Calculated properties

We ran r2SCAN, for the best-conducting or the mean polarisation on Zr3Cu4Si4 in Immm and found that its lowest plasmon energy (best-conducting or mean polarization) is 17.78 eV.